Simulation summary

Crystal, Space group, System, Theory, Energy of formation [eV]
NaBa6Sc, P-6m2, "neutral Sc interstitial, 24-atom cell, from the pure elements", DFT-PBE, 1.31